At the r²SCAN+rVV10 level, one H2 molecule in organosilicate glass (SiCOH) with CH3/Si = 1 (Si22C22O33H66 model) (at one supercell's bottleneck, with a closest H–H contact of 2.34 Å and its centre 2.02 Å from the nearest atom of the empty host) (remark: the glass is a bond-switching model) shows a length of the hop over the barrier of 3.2 Å, a largest net move of an atom of the glass in the hop over the barrier of 0.6 Å, a barrier of that single hop from its shallower side (at coarser settings) of 0.00 eV and a barrier of that single hop from its deeper side (at coarser settings) of 0.18 eV.
At the PBE0-D3(BJ)/SMD//B3LYP-D4 level, the aqueous cleavage of the Si-N bond of Si(OSiH3)(NH2)2-NHSiH3 (a cluster model of silicon oxynitride) by water (helped by H3PO4) (3 further explicit waters, etchant at 1 mol/L, associative path) (remark: this method missed its lab check; probably overstates the barrier, as another protonated group would leave first; ωB97M-V's Si-N barriers are far below those from measured etch rates) shows a Gibbs energy barrier at 25 °C (largest rise from the reactants or any minimum reached first, even off the path) of 87.1 kJ/mol and a log10 of the Eyring rate per bond in s⁻¹ (25 °C, 1 mol/L of etchant) of -2.5.